Simulation summary

r2SCAN meta-GGA predicts that a neutral Cd-on-Mg antisite (4-fold site) in Mg3CdSn2O8 in Imm2 (28-atom cell) has a mean outward shift of the defect site's first shell of neighbours of 0.120 Å and a largest shift of a host atom of 0.130 Å. DFT (PBEsol) predicts that a neutral Si antisite on the Al site ($\mathrm{Si_{Al}}$) in Fe$_5$Al$_2$Si in Fmmm (32-atom cell) has a mean outward shift of the defect site's first shell of neighbours of -0.020 Å and a largest shift of a host atom of 0.056 Å. r²SCAN+D3(BJ) gives a neutral missing S atom ($\mathrm{v_{S}}$) (site 4 of 4) in ZrSnPt$_2$S$_8$ in P$\bar{3}$m1 (36-atom cell) a mean outward shift of the defect site's first shell of neighbours of -0.013 Å and a largest shift of a host atom of 0.069 Å. DFT (PBEsol) gives a neutral Bi antisite on the Se site ($\mathrm{Bi_{Se}}$) in Bi$_2$Se$_3$ in R$\bar{3}$c (30-atom cell) a mean outward shift of the defect site's first shell of neighbours of 0.151 Å and a largest shift of a host atom of 0.340 Å. r2SCAN meta-GGA gives a neutral Si-on-Rh antisite (5-fold site) in SrRh6Ge3Si in P-6m2 (33-atom cell) a mean outward shift of the defect site's first shell of neighbours of 0.141 Å and a largest shift of a host atom of 0.358 Å. r²SCAN+D3(BJ) predicts that a neutral S vacancy (site 8 of 10) in Hf2Zr2NbS10 in P3m1 (45-atom cell) has a mean outward shift of the defect site's first shell of neighbours of 0.295 Å and a largest shift of a host atom of 0.313 Å. r2SCAN meta-GGA predicts that a neutral missing Ga atom ($\mathrm{v_{Ga}}$) (3-fold site) in Ba$_2$Sr$_3$InGa$_5$ in P$\bar{6}$m2 (33-atom cell) has a mean outward shift of the defect site's first shell of neighbours of -0.141 Å and a largest shift of a host atom of 0.171 Å. r2SCAN meta-GGA predicts that a neutral missing Ti atom ($\mathrm{v_{Ti}}$) (14-fold site) in Ti$_3$W in Cmcm (32-atom cell) (remark: doubtful: a label or description may not fit the structure that was computed) has a mean outward shift of the defect site's first shell of neighbours of 0.012 Å. r2SCAN meta-GGA gives a neutral missing Zn atom ($\mathrm{v_{Zn}}$) in BeZnS$_2$ in I$\bar{4}$2d (32-atom cell) a mean outward shift of the defect site's first shell of neighbours of 0.159 Å and a largest shift of a host atom of 0.167 Å. r2SCAN meta-GGA predicts that a neutral missing Fe atom ($\mathrm{v_{Fe}}$) in Fe$_4$Pt$_5$ in I4/mmm (27-atom cell) has a mean outward shift of the defect site's first shell of neighbours of -0.012 Å and a largest shift of a host atom of 0.105 Å. r2SCAN meta-GGA predicts that a neutral Se antisite on the S site ($\mathrm{Se_{S}}$) (site 1 of 4) in Cd$_3$Zn$_5$S$_4$Se$_4$ in P3m1 (48-atom cell) has a mean outward shift of the defect site's first shell of neighbours of 0.088 Å and a largest shift of a host atom of 0.105 Å. r2SCAN meta-GGA gives a neutral Sr vacancy in Sr2Pt3Sn in R-3m (24-atom cell) a mean outward shift of the defect site's first shell of neighbours of -0.054 Å and a largest shift of a host atom of 1.273 Å. r2SCAN meta-GGA predicts that a neutral missing Al atom ($\mathrm{v_{Al}}$) (next to 2 Cu and 6 Ru) in NbRu$_4$CuAl$_4$ in Amm2 (40-atom cell) has a mean outward shift of the defect site's first shell of neighbours of -0.011 Å and a largest shift of a host atom of 0.099 Å. r2SCAN meta-GGA gives a neutral missing Hf atom ($\mathrm{Va_{Hf}}$) (site 1 of 2) in Hf$_4$VC$_5$ in R$\bar{3}$m (30-atom cell) a mean outward shift of the defect site's first shell of neighbours of 0.116 Å and a largest shift of a host atom of 0.121 Å. r2SCAN meta-GGA predicts that a neutral missing Mg atom ($\mathrm{v_{Mg}}$) (site 1 of 3) in Mg$_3$Cd$_2$Zn$_3$O$_8$ in P3m1 (48-atom cell) has a mean outward shift of the defect site's first shell of neighbours of 0.334 Å and a largest shift of a host atom of 0.355 Å. r2SCAN meta-GGA gives a neutral Rb vacancy in Rb2VMnF6 in Fm-3m (30-atom cell) a mean outward shift of the defect site's first shell of neighbours of 0.046 Å and a largest shift of a host atom of 0.084 Å. r2SCAN meta-GGA predicts that a neutral missing Ca atom ($\mathrm{v_{Ca}}$) (8-fold site) in Ca$_4$Ag$_3$Ge in R$\bar{3}$m (32-atom cell) has a mean outward shift of the defect site's first shell of neighbours of -0.542 Å and a largest shift of a host atom of 2.460 Å. r2SCAN meta-GGA predicts that a neutral missing Al atom ($\mathrm{v_{Al}}$) in FeAlSi in I4mm (27-atom cell) has a mean outward shift of the defect site's first shell of neighbours of -0.068 Å and a largest shift of a host atom of 0.323 Å. DFT (PBEsol) predicts that a neutral Ge antisite on the Se site ($\mathrm{Ge_{Se}}$) (site 3 of 3) in Sn$_2$Ge$_3$S$_2$Se$_3$ in Cm (30-atom cell) has a mean outward shift of the defect site's first shell of neighbours of -0.122 Å and a largest shift of a host atom of 0.185 Å. DFT (PBEsol) predicts that a neutral missing Ta atom ($\mathrm{v_{Ta}}$) in TaCo$_4$Ag in F$\bar{4}$3m (24-atom cell) has a mean outward shift of the defect site's first shell of neighbours of 0.000 Å and a largest shift of a host atom of 0.099 Å. r2SCAN meta-GGA predicts that a neutral missing Ca atom ($\mathrm{v_{Ca}}$) in CaYAuAg in F$\bar{4}$3m (32-atom cell) has a mean outward shift of the defect site's first shell of neighbours of 0.061 Å and a largest shift of a host atom of 0.120 Å. HSE06 hybrid DFT gives a neutral Si antisite on the C site ($\mathrm{Si_{C}}$) in GeSiCSn in I2$_1$2$_1$2$_1$ (32-atom cell) (remark: doubtful: the result may have an error that comes from the set-up or the analysis) a mean outward shift of the defect site's first shell of neighbours of 0.317 Å. r²SCAN+rVV10 predicts that a neutral missing N atom ($\mathrm{v_{N}}$) in NiC$_2$N$_2$S$_2$ in C2/m (42-atom cell) has a mean outward shift of the defect site's first shell of neighbours of -1.155 Å and a largest shift of a host atom of 1.325 Å. r2SCAN meta-GGA predicts that a neutral Al antisite on the Cd site ($\mathrm{Al_{Cd}}$) in CdAl$_2$Te$_4$ in P$\bar{4}$2m (28-atom cell) has a mean outward shift of the defect site's first shell of neighbours of -0.148 Å and a largest shift of a host atom of 0.150 Å.